Calculated properties

binary-encounter-Bethe (BEB) theory on Hartree-Fock orbitals with an ωB97M-V threshold run on gaseous SbH(iPr)2, name: hydridodiisopropylantimony (remark: not checked against measurements) finished: electron ionization (EI) cross-section peak energy = 69 eV
r²SCAN+rVV10 run on tetragonal (P42/nmc) Hf₀.₅Zr₀.₅O₂:Ba with Ba at a cation-site fraction of 3.12% and compensating V_O at an O-site fraction of 1.56%, -1% biaxial strain relative to the polar phase's (111) plane, lowest-energy orientation for this phase, one Zr₁₆Hf₁₅BaO₆₃ SQS cell (remark: this method missed its lab check; the tetragonal cell is distorted, and is tetragonal only on average) finished: film energy relative to the polar orthorhombic phase (Pca2_1) film = 34.4 meV per formula unit
r²SCAN on HSE06 geometries run on indium gallium zinc oxide (P2/m), pair made of Zn on the Ga site and a missing O atom, Ga and Zn ordered in rows, charge 0, spin 1/2, on the O site with 2 Ga and 2 Zn at a mean 1.99 Å, about Cs symmetry, nucleus: O with 1 Zn at 1.97 Å and 3 In at 2.17 to 2.18 Å, 1.97 Å from the atom with the most spin, mean of 2 alike (remark: this charge is never the stable one) finished: electric quadrupole interaction constant eQV_zz/h of O-17 = -1.11 MHz, spin-up minus spin-down electron count in the atom's Voronoi cell = 0.039 electrons
r²SCAN on HSE06 geometries run on h-boron nitride, pair made of a substitutional Be impurity at the B site and N on the B site, at the measured lattice, charge 0, spin 1/2, about Cs symmetry, nucleus: B with 3 N at 1.43 to 1.46 Å, 2.48 Å from the atom with the most spin finished: ¹¹B nuclear quadrupole coupling eQV_zz/h = 3.38 MHz, spin-up minus spin-down electron count in the atom's Voronoi cell = 0.034 electrons
optB86b-vdW on r²SCAN geometries run on Ru2Al3 (I4/mmm), Bi on Ru's site (remark: not checked against measurements) finished: dissolution energy of Bi with elemental bulk Bi and Ru as reference states = 4.20 eV
rev-vdW-DF2 run on clean aluminum (111) surface, ordered monolayer of the carboxylic acid C13H10O2 (R-COOH → RCOO* + ½ H2, R = biphenyl-4-yl), 3.63 × 10¹⁴ molecules/cm², 1 per cell (remark: not checked against measurements) finished: work function Φ of the uncoated substrate = 4.25 eV
r²SCAN+rVV10 run on five-coordinate site of α-AlF₃(011̄2), ligand transfer F* + AlCl(CH3)2 → Cl* + AlF(CH3)2, which hands Cl to a top Al atom (originally bonded to 5 F; already with 2 Cl in place of as many F), cell area 1.92 nm² (remark: this method missed its lab check on barriers; a higher saddle may lie on the way; a lower path may exist; other bonds change too; the barrier may be largely the molecule's release from another site; the ligand ends on another atom) finished: maximum energy climb along the path through desorption, from any state to a later one = 2.83 eV
transition-state theory on ωB97M-V//r²SCAN+rVV10 run on fluorine-terminated m-ZrO₂(1̄11) with a F surface density of 18.0 nm⁻², ligand transfer F* + B(CH3)3 → CH3* + BF(CH3)2, which hands CH3 to a top Zr atom (originally bonded to 5 F and 3 O), cell area 1.33 nm² (remark: r2SCAN+rVV10 missed its lab check on barriers; the starting site has a lower form; the surface is metastable, as it has a lower form) finished: log10(rate/s⁻¹) per free site, from the gas at 1 Torr and 150 °C = -11.8, log10(rate/s⁻¹) per free site, from the gas at 1 Torr and 250 °C = -9.7, log10(rate/s⁻¹) per free site, from the gas at 1 Torr and 350 °C = -8.2, log10 of the rate coefficient in s⁻¹ for crossing the activation barrier from the adsorbed state, 150 °C = -5.2, log10 of the rate coefficient in s⁻¹ for crossing the activation barrier from the adsorbed state, 250 °C = -2.3, log10 of the rate coefficient in s⁻¹ for crossing the activation barrier from the adsorbed state, 350 °C = -0.3
optB88-vdW//rev-vdW-DF2 run on the reaction N2H4* → 2 NH2* on Mo(321) precovered with 1.2 C6H6 per nm², 1.67 nm² cell (remark: not checked against measurements) finished: ΔEr (each adsorbed species calculated separately) = -3.59 eV
r²SCAN+rVV10//rev-vdW-DF2 run on Si₃H₈ on the Si-terminated (111) surface of NiSi₂ precovered with 8.7 Cl/nm², A = 1.15 nm² (remark: the same calculation in rev-vdW-DF2 missed its lab check on clean surfaces; the surface itself rearranges) finished: binding energy to the surface (negative if bound) = -0.37 eV, coverage-induced change in adsorption energy from the clean surface (positive if weaker) = 0.14 eV
HSE06 on r²SCAN+rVV10 geometries run on Mn-doped zinc-blende ZnO (25% of cations replaced), σ = 0, single SQS configuration, Zn₃₆Mn₁₂O₄₈ (remark: not checked against measurements; an electronic state is unsure; a structure has almost no gap, so the k-mesh may be too coarse) finished: energy relative to the wurtzite phase = 23.9 meV per formula unit
binary-encounter-Bethe (BEB) theory on G0W0 levels//ωB97X-D3(BJ) run on gaseous SiCl2(OMe), name: dichloro(methoxo)silicon (remark: not checked against measurements) finished: k_ion (Maxwellian electrons, kBT = 2 eV) = 2.9e-16 m³/s, k_ion (Maxwellian electrons, kBT = 3 eV) = 2.6e-15 m³/s, k_ion (Maxwellian electrons, kBT = 5 eV) = 1.8e-14 m³/s, k_ion (Maxwellian electrons, kBT = 10 eV) = 9.6e-14 m³/s
harmonic transition-state theory on optB88-vdW//rev-vdW-DF2 run on HBr dissociation (HBr* → Br* + H*) on Al₃Ti(110), Al terminated, at a Br precoverage of 8.6 per nm², A = 1.4 nm² (remark: the same calculation in rev-vdW-DF2 missed its lab check on clean surfaces' barriers; the surface itself rearranges; the layer rearranges into a lower form than its reference; the layer has a lower arrangement that the search missed; counts from the reactant's rearranged layer; may include a further rebuilding of the surface) finished: 200 °C forward rate constant, log10(k/s⁻¹) = 1.2, 300 °C forward rate constant, log10(k/s⁻¹) = 3.0, 400 °C forward rate constant, log10(k/s⁻¹) = 4.2
PBEsol ΔSCF on r²SCAN geometries run on hafnium(IV) silicate (I4₁/amd), pair made of a substitutional Ti impurity at the Hf site and interstitial H, charge +1, atom: O with 1 H at 0.99 Å, 1 Si at 1.71 Å, 1 Ti at 2.30 Å and 1 Hf at 2.46 Å, 1.0 Å from the defect (remark: such values missed their lab check) finished: O 1s binding energy shift with respect to the pristine bulk = 2.41 eV
GGA-PBEsol run on 2H-molybdenum(IV) sulfide, pair made of a substitutional O impurity at the S site and a substitutional Ti impurity at the Mo site, 2H polytype, at the measured lattice, charge -1, Cs symmetry, local vibrational mode: the 3rd highest of 3, mostly of atoms other than the defect's O, in a phonon gap (remark: its lab check passed, but had no case like this) finished: vibrational frequency in the harmonic approximation = 259 cm-1
r²SCAN run on Ge dangling bond bonded to two O atoms and one Ge atom near the interface between GeO₂ and Ge(001) in model 2, 1.1 Å into the amorphous GeO2 from interface 1, total charge 0, reaction: Ge• + HCl → Ge-Cl + H (remark: one path at one site in one model; the released atom ends up bonded, not free; may include a change elsewhere in the stack; the start is hardly a minimum; not checked against measurements) finished: barrier for the forward reaction = 0.01 eV
DD-PBE0 on HSE06 geometries run on o-hafnium dioxide (Pca2₁), pair made of a substitutional N impurity at the O site and a substitutional Zr impurity at the Hf site, charge 0, spin 1/2, on the O site with 3 Hf at a mean 2.10 Å, about C1 symmetry, nucleus: Zr with 6 O at 2.04 to 2.24 Å and 1 N at 2.19 Å, part of the defect, 2.19 Å from the atom with the most spin (remark: the isotropic part is numerically unsure by about 3 MHz; the electron may be partly the host's own; the isotropic part lacks core polarization) finished: a_iso(⁹¹Zr) = 8.52 MHz
optB88-vdW//rev-vdW-DF2 run on TiSi₂(111) surface reaction Si₂Cl₆* → SiCl₂SiCl₃* + Cl* (C54 structure, Si-terminated slab, 13.2 at./nm² of preadsorbed F), A = 1.36 nm² (remark: the same calculation in rev-vdW-DF2 missed its lab check on clean surfaces' barriers; the surface itself rearranges; the layer rearranges into a lower form than its reference; the layer has a lower arrangement that the search missed; counts from the reactant's rearranged layer; the top may be too high, as its layer is in a higher form than the reactant's; the search may have missed a lower arrangement of the layer; may include a further rebuilding of the surface; the layer is metastable; the barrier may be too low, as DFT didn't follow the whole path) finished: ETS − EIS, with the adsorbed reactant as initial state = 1.24 eV
LDA on PBEsol geometries run on amorphous Ti36Si54O10, melt-quenched (remark: not fully relaxed; a learned potential made the glass) finished: N(EF) = 0.52 states/(eV atom)
ωB97X-D3(BJ) run on gaseous SbH2(OtBu)⁻, doublet, anion of: (tert-butoxo)dihydridoantimony finished: Sb Hirshfeld charge = -0.14 e, minimum Hirshfeld atomic charge among terminal H atoms on the central Sb = -0.18 e, highest Hirshfeld charge on a terminal H atom bonded to the central Sb = -0.10 e, Hirshfeld charge on the tert-butoxide ligand = -0.58 e, spin population (Hirshfeld) of the antimony atom = 0.72, lowest Hirshfeld spin on a single terminal H at the Sb centre = 0.01
r²SCAN with a full core hole run on In-Ga-Zn oxide (amorphous, 1:3:2 metal atomic ratio), O atom (neighbours Ga at 1.84 Å (which has 4 O), Ga at 1.88 Å (4 O), Ga at 1.98 Å (5 O), In at 2.53 Å (6 O); 2.4 Å from the defect) at an O vacancy (charge +2; the missing O was bonded to 1 In, 2 Ga and 1 Zn; nearest metals In at 2.1 Å, Zn at 2.3 Å, Ga at 2.4 Å, Ga at 2.4 Å and In at 2.8 Å) (remark: such values missed their lab check; a learned potential made the glass) finished: ΔE_onset (O K-edge XAS, relative to the same atom without the defect) = 0.43 eV, shift in the center of gravity of the O K-edge absorption relative to the same atom without the defect = -0.51 eV
r²SCAN run on B substituted at the W position in non-crystalline WSi₂, averaged over the different sites (remark: not checked against measurements; a learned potential made the glass; some hops differ from the host atom's; only 1 site gave a value; sites were chosen for an easy hop of the host's atom) finished: solute–vacancy binding energy for an adjacent W vacancy (positive = attraction) = 0.41 eV, vacancy-hop activation energy relative to W self-diffusion (migration barrier difference minus binding energy) = -0.77 eV
r²SCAN on HSE06 geometries run on cubic diamond (carbon), Nb on a lattice site, charge -1, spin 1, about Td symmetry, nucleus: C with 4 C at 1.53 to 1.55 Å, 4.38 Å from the atom with the most spin, mean of 12 alike finished: spin-up minus spin-down electron count in the atom's Voronoi cell = 0.001 electrons
PW6B95-D3(BJ)//ωB97X-D3(BJ) run on gas-phase ligand-exchange reaction Ti(CH₃)₂Br₂ + Al(CH₃)₃ → Ti(CH₃)₃Br + Al(CH₃)₂Br (remark: not checked against measurements) finished: enthalpy of reaction at 298 K = 21.2 kJ/mol
HSE run on CuAu-I GaAlAs₂, substitutional Re impurity at the Ga site, alloy with an ordered atomic arrangement finished: minimum Re–As interatomic distance in charge state +2 = 2.40 Å, magnitude of the Re displacement from its lattice site for defect charge +2 = 0.04 Å, minimum Re–As interatomic distance in charge state +1 = 2.40 Å, magnitude of the Re displacement from its lattice site for defect charge +1 = 0.02 Å, minimum Re–As interatomic distance in charge state 0 = 2.40 Å, magnitude of the Re displacement from its lattice site for defect charge 0 = 0.01 Å
optB88-vdW on rev-vdW-DF2 geometries run on bare CoSi2(111), ending in a Si-Co-Si trilayer, ordered monolayer of the amine C10H6F17N (R-NH2 → RNH2*, R = 1H,1H,2H,2H-perfluorodecyl), 3.28 molecules per nm², 2 per cell (remark: not checked against measurements; noisy by about 0.05 eV) finished: work function Φ of the uncoated substrate = 5.32 eV
harmonic transition-state theory on rev-vdW-DF2 run on the reaction BH2OCH(CH2N(CH3)2)(CH3)* → BHOCH(CH2N(CH3)2)(CH3)* + H* on Ni(111) (remark: this method missed its lab check on barriers; a lower, chelated state may have been missed) finished: 200 °C forward rate constant, log10(k/s⁻¹) = 13.0, 300 °C forward rate constant, log10(k/s⁻¹) = 13.1, 400 °C forward rate constant, log10(k/s⁻¹) = 13.1
optB88-vdW on rev-vdW-DF2 geometries run on uncovered (110) surface of TiO₂ with the rutile structure, ordered monolayer of the phosphonic acid C18H39O3P (R-PO(OH)2 → RPO3H* + H*, R = octadecyl, H* on a surface anion) (remark: not checked against measurements; sensitive to the slab's thickness; a small difference, which magnifies errors; at one density or more, protons moved, so the layer isn't quite the equation's product) finished: energy change per molecule added on taking the packing density from 2.61 to 3.49 per nm² (negative if energy is released) = -4.2 eV
HSE run on cubic Y2O3 (Ia-3), N on O's site next to a vacancy of Y, charge 0, spin 1, on the Y site with 6 O at a mean 2.28 Å, about C1 symmetry, nucleus: O with 4 Y at 2.29 to 2.31 Å, 3.06 Å from the atom with the most spin finished: ¹⁷O isotropic hyperfine coupling constant = -1.95 MHz, electron–nuclear dipolar coupling constant T for ¹⁷O (A∥ = A_iso + 2T) = -1.32 MHz, electric quadrupole interaction constant eQV_zz/h of O-17 = 0.90 MHz, electric field gradient asymmetry parameter = 0.84, spin-up minus spin-down electron count in the atom's Voronoi cell = 0.014 electrons, Ns↑ − Ns↓ in the atom's PAW sphere = 0.001 electrons
HSE06 on r²SCAN geometries run on amorphous In-Zn oxide (In:Zn = 2:1), O atom (bonded to 3 In and 1 Zn; 3.25 Å from the defect) at an O vacancy holding one H (charge -1; as H on metal; the missing O was bonded to 2 In and 2 Zn; nearest metals Zn at 2.1 Å, Zn at 2.2 Å, In at 2.5 Å, In at 2.5 Å and In at 3.2 Å) (remark: such values missed their lab check; a learned potential made the glass; the structure isn't a minimum in HSE06; it may ionize in a larger cell; metals trap two of the electrons, and in HSE06 such forms are almost never as stable as charge +1; includes a lasting rearrangement of the glass) finished: ¹⁷O NMR quadrupolar coupling parameter C_Q = 2.08 MHz
r²SCAN run on elemental ruthenium (P6₃/mmc), vacancy-mediated migration of Be, substituting for Ru, as a complex with a vacant Ru site (remark: this method missed its lab check on differences between solutes) finished: activation energy of diffusion with equilibrium vacancies = 4.27 eV, extrinsic diffusion activation energy (fixed vacancy concentration) = 1.46 eV
r²SCAN+rVV10//rev-vdW-DF2 run on OH overlayer on the Al/Cu-terminated η2-CuAl(001) surface, indexed with b < c < a, A = 1.23 nm² (remark: not checked against measurements; the surface itself rearranges; at best metastable in rev-vdW-DF2; lies above a mixture of thinner and denser layers in rev-vdW-DF2; may be far too high, as forms that rebuild the surface were set aside) finished: integral formation energy per adsorbate at 8.1 nm⁻², H₂O(g)/H₂(g) references = -1.45 eV, integral formation energy per adsorbate at 12.2 nm⁻², H₂O(g)/H₂(g) references = -1.33 eV